ZnPS3, neutral missing P atom (v_P) in a sheet, simulation box of 30 atoms
functional: DFT-LDA
EA: 4.76 eV

LaSeCl [Pnma], (100) surface, 18.8 Å film
functional: HSE
EA: 4.35 eV

CsScS2 [R3m], (11-20) surface, 5.7 Å film
functional: r²SCAN
EA: 2.14 eV

SrGe2As2, neutral missing As atom (v_As) in a sheet, simulation box of 35 atoms
functional: HSEsol
remark: doubtful
EA: 4.23 eV

ordered SrSe0.8Te0.2(100) surface [I4/m, No. 87], 14.9 Å thick film
functional: GAM
EA: 2.25 eV

Mo3S2Se4 [Cm, No. 8], two-dimensional crystal, layer number N = 1
functional: r2SCAN+D3(BJ)
remark: doubtful
EA: 3.87 eV

SrZnAsF, thin (100)-oriented layer, approximately 8 Å thick, with Bi on the outermost As sites
functional: GGA-PBEsol
EA: 2.75 eV

Sn3Se4(001) surface [C2/m, No. 12], 12.4 Å thick film
functional: r²SCAN
EA: 4.98 eV

Ca2ScSbO6(010) surface [P21/c, No. 14], 8.5 Å thick film
functional: r2SCAN+D3(BJ)-ATM
EA: 3.60 eV

ordered InP0.75As0.25(11-20) surface [P3m1, No. 156], 6.3 Å thick film
functional: r²SCAN
EA: 4.13 eV

Ge3SSeTe(010) surface [Cm, No. 8], 4.0 Å thick film
functional: HSE
EA: 3.72 eV

Rb2PdI6 [Fm-3m], (111) surface, 6.4 Å film
functional: BLYP
EA: 4.97 eV

CoI3 [R-3, No. 148], two-dimensional crystal, layer number N = 1
functional: DFT-LDA
EA: 4.82 eV

Rb2NaIrBr6 [P-3m1], (10-10) surface, 19.1 Å film
functional: GGA-PBEsol
EA: 3.08 eV

Sb3AsS6 [Pmc21, No. 26], two-dimensional crystal, layer count 2
functional: HSE06+D3(BJ)
remark: doubtful
EA: 4.65 eV

AgPbAsS3 [P21/c], (001) surface, 10.9 Å film
functional: HISS+SOC
EA: 3.94 eV